First-principles data

Crystal, Symmetry, Case, Method, Calculated energy gap [eV], observed
ordered Fe2TiSi0.5Ge0.5, P4/nmm, 2 + 2 superlattice, HSE06, 1.9, -
Ti2Ta2NbWCo2, P-4m2, 2 + 2 superlattice, r²SCAN, 0.0, -
Hf4Cr2ZnCd, Pmmm, 2 + 2 superlattice, PBEsol, 0.0, -
MgCdTe2, P-3m1, 3 + 3 superlattice, LDA, 0.0, -
Ca2CdZnSe4, Pmm2, -, SOGGA, 1.5, -
ZrNbMo2Ge2, Pmn21, -, TASK, 0.0, -
TiRu, P4/nmm, -, revTPSS, 0.0, "TiRu (B2, Pm-3m): band gap 0 eV (a metal, no gap)"
ErVS4, I41/amd, -, TASK, 0.4, -